[DFT (LDA)] monoclinic Mn2SnS6 (C2/m, monoclinic), sheet, 2-layer: electron affinity (EA) = 6.2 eV
[SOGGA] trigonal Y2Cu6Al (11-20) surface (P-3m1, trigonal), 10.7 Å thick film: near-Fermi-level density of states (DOS, window half-width ≈ 0.2 eV) = 0.615 states/eV per atom
[PBEsol+DMFT] trigonal WVS3Te (P3m1, trigonal): maximum dynamically screened moment of a d shell in the paramagnetic state = 0.746 μ_B, largest instantaneous d-electron local moment = 1.954 μ_B
[DFT (r2SCAN)] tetragonal FePd9Ag2 (P4/mmm, tetragonal): near-Fermi-level density of states (DOS, window half-width ≈ 0.4 eV) = 0.806 states/eV per atom, spin polarization near the Fermi level = -26.54 %, maximum site-projected spin moment = 3.607 μ_B
[DFT (r2SCAN)] monoclinic NiAuTe4 (P2/m, monoclinic): near-Fermi-level density of states (DOS, window half-width ≈ 0.4 eV) = 0.499 states/eV per atom
[r²SCAN+D4] hcp Ca (P63/mmc), (0001) surface, 16.0 Å film: near-Fermi-level density of states (DOS, window half-width ≈ 0.2 eV) = 1.260 states/eV per atom
[r²SCAN-L] D019 Ti3Sn (P63/mmc), (10-11) surface, 10.3 Å film: near-Fermi-level density of states (DOS, window half-width ≈ 0.2 eV) = 1.322 states/eV per atom
[DFT (r2SCAN)] orthorhombic TiIrGe (001) surface (Pnma, orthorhombic), 7.3 Å thick film: average nearest-neighbor distance = 2.519 Å, z_max − z_min of the slab's atomic positions = 6.124 Å, closest atom–atom distance = 2.396 Å